glassy HfAl2O5, reaction Hf-O + NH3 → Hf-NH2 + H-O of one molecule with one Hf-O bond, at one 3.89 Å bond chosen for a low-lying TS, where the attacked Hf has 6 O neighbors and the leaving O has 1 Al and 2 Hf, at 64°, 67° and 134° to the bond by transition-state theory on r2SCAN+rVV10 (remark: not checked against measurements; a learned potential made the glass; other bonds change too; the attacked bond doesn't fully break; a higher saddle may lie on the way; no tunnelling or back reaction) -> log₁₀ A (pre-exponential factor A in s⁻¹, with zero-point correction, 25 °C) 15.0, log₁₀ A (pre-exponential factor A in s⁻¹, with zero-point correction, 400 °C) 13.9, log₁₀ A (pre-exponential factor A in s⁻¹, with zero-point correction, 900 °C) 13.5
ordinary Ge-O bond near the interface of HfO2 with Ge(001), 0.0 Å into the Ge from interface 1, the upper (001) face of Ge against HfO2, total charge 0, reaction: Ge-O + H2 → Ge-H + H-O by HISS (remark: one path at one site in one model; the bonds that change differ from those named; an end point may not be fully relaxed; the path dips below its end; not checked against measurements) -> back-reaction barrier, E_b,rev 1.77 eV
α-cristobalite SiO2(101) with 4.9 single silanols per nm², reaction O-H* + Si2Cl6 + H2O → O-Si(SiCl3)Cl2* + HCl + H2O (first ligand exchange; SiCl3 = trichlorosilyl), 1.63 nm² cell by transition-state theory on r2SCAN+rVV10 (remark: this method missed its lab check on barriers; the products lie above the transition state) -> log10 surface reaction rate constant (s⁻¹, from the adsorbed state, 100 °C) 4.1, log10 surface reaction rate constant (s⁻¹, from the adsorbed state, 200 °C) 5.5, log10 surface reaction rate constant (s⁻¹, from the adsorbed state, 300 °C) 6.4, log10 surface reaction rate constant (s⁻¹, from the adsorbed state, 400 °C) 7.0
Ti3SiC2 in P63/mmc, no. 194, Cr substituting for Si by DFT (r2SCAN) -> QTAIM atomic charge q(Cr) -0.14 e, magnetic moment on the Cr atom 3.11 μB, relaxation volume 5.2 Å3, closest Cr-Ti contact 2.76 angstrom, closest Cr-Si contact 2.82 angstrom
initially bare amorphous Al2O3 surface after substitution of 2 Br for each of 2.7 O atoms per nm², reaction O(surface) + 2 HBr(g) → 2 Br(surface) + H2O(g), in-plane supercell area: 1.11 nm2 by RPBE//r2SCAN+rVV10 (remark: not checked against measurements; a rebuilt layer, which a real surface needn't reach; one patch of a glass that a learned potential made) -> mean ΔE_rxn from zero up to this coverage -0.86 eV, mean ΔE_rxn from 0.9 nm⁻² up to this coverage -0.49 eV
surface reaction cyclo[CH2CH2CH2CHCH]* -> cyclo[CH2CH2CHCHCH]* + H* on the (131) face of C54 TiSi2, Si/Ti-terminated, in the a < b < c setting by harmonic transition-state theory on rev-vdW-DF2 (remark: this method missed its lab check on barriers) -> log10 of the forward rate constant in s⁻¹ at 200 °C 8.6, log10 of the forward rate constant in s⁻¹ at 300 °C 9.4, log10 of the forward rate constant in s⁻¹ at 400 °C 10.0, log10 of the reverse rate constant in s⁻¹ at 300 °C, per site at unit coverages 10.5, log10 of the reactive uptake coefficient per gas-surface collision at T = 300 °C 0.0
CH3C(CH3)N on Al-terminated NiAl(100) by r2SCAN+rVV10//rev-vdW-DF2 (remark: the same calculation in rev-vdW-DF2 missed its lab check) -> energy of formation from CH4(g), NH3(g) and H2(g) 1.33 eV
bare Ni(111) surface, ordered monolayer of the phosphonic acid C7H9O3P (R-PO(OH)2 → RPO3H* + ½ H2, R = benzyl), packing density 3.85 molecules/nm², 2 per supercell by rev-vdW-DF2 (remark: this kind of calculation missed its lab check) -> SAM thickness (uncoated surface's top atom to molecules' top atom, H atoms excluded) 7.2 angstrom
AlH(CH3) on Al-terminated γ-TiAl(110) with 17.5 F nm⁻² preadsorbed, periodic surface cell of 1.37 square nanometres by r2SCAN+rVV10//rev-vdW-DF2 (remark: the same calculation in rev-vdW-DF2 missed its lab check on clean surfaces; the surface itself rearranges; the layer rearranges into a lower form than its reference; the search may have missed a lower arrangement of the layer; may include a further rebuilding of the surface; the slab's lower magnetic state isn't used; it binds differently on the clean surface) -> ΔΔE_ads vs. clean surface (positive = weaker binding) 0.55 eV
Mg and Ti co-doped wurtzite GaN (8.33% and 8.33% of cation sites, respectively), ε = 0% (biaxial), (0001) film, Ga40Mg4Ti4N48 SQS supercell, collective wurtzite-to-wurtzite inversion via the layered-hexagonal geometry by DFT (LDA) (remark: not checked against measurements) -> ΔE_sw (switching barrier) 450.8 meV per formula unit, ΔE(reversed − initial), same dopant site occupancy 3.0 meV per formula unit, switched charge density along c divided by two (P_s) 133.2 μC/cm2
Zn4SeS3 in P-43m, no. 215, Mg interstitial defect, ordered alloy by hybrid DFT (HSE06) (remark: a lower state may be missing; the guest may have taken a host atom's site; a further charge may be stable; this method missed its lab check) -> lowest stable charge state q 0.00 e
hexagonal GaN, Fe substituting for Ga complexed with Sn substituting for Ga, most stable geometry for each charge state by hybrid DFT (HSE06) (remark: not checked against measurements) -> hydrostatic strain-induced shift in formation energy for charge state q = 0 at ΔV/V = -1.5% 170 meV, hydrostatic strain-induced shift in formation energy for charge state q = 0 at ΔV/V = +1.5% -166 meV, change in defect formation energy at -2% biaxial strain in the (001) plane for charge state 0 379 meV, change in defect formation energy at +2% biaxial strain in the (001) plane for charge state 0 -383 meV, change in defect formation energy at -1% strain under uniaxial stress along [100] for charge state 0, most favorable orientation 57 meV, change in defect formation energy at +1% strain under uniaxial stress along [100] for charge state 0, most favorable orientation -74 meV
amorphous In-Ga-O with In:Ga = 1:2, Ga atom (bonded to 5 O; 3.87 Å from the defect) at an O vacancy holding one H (charge +1; as H on metal; the missing O was bonded to 3 Ga; nearest metals Ga at 1.6 Å, Ga at 2.8 Å, Ga at 2.9 Å, In at 3.1 Å and Ga at 3.5 Å) by DFT (r2SCAN) (remark: such values missed their lab check; a learned potential made the glass) -> C_Q (e²qQ/h) of ⁷¹Ga 11.9 MHz, η (EFG) 0.23
reaction Hf(N(CH3)2)3(Cp)* → Hf(N(CH3)2)2(Cp)* + N(CH3)2* on Hf/N-terminated HfN(100) by rev-vdW-DF2 (remark: this method missed its lab check; only an estimate, as no saddle converged) -> activation barrier relative to the adsorbed reactant 0.02 eV, transition-state energy referenced to the vapor-phase reactant -2.32 eV
monoclinic HfO2 in P21/c, no. 14, La substituting for Hf complexed with a Li interstitial defect, most stable geometry for each charge state by hybrid DFT (HSE06) (remark: not checked against measurements) -> hydrostatic strain-induced shift in formation energy for charge state q = 0 at ΔV/V = -1.5% 348 meV, hydrostatic strain-induced shift in formation energy for charge state q = 0 at ΔV/V = +1.5% -366 meV, change in defect formation energy at -2% biaxial strain in the (001) plane for charge state 0 509 meV, change in defect formation energy at +2% biaxial strain in the (001) plane for charge state 0 -562 meV, formation energy change ΔE_form of the defect in charge state 0 (uniaxial stress ∥ [100], -1% strain) 121 meV, formation energy change ΔE_form of the defect in charge state 0 (uniaxial stress ∥ [100], +1% strain) -128 meV
cyclo-CH2CH2CH2CH2CH2CH2 adsorbed on Pt(111) by rev-vdW-DF2 -> r(C–C) within the adsorbate 1.53 angstrom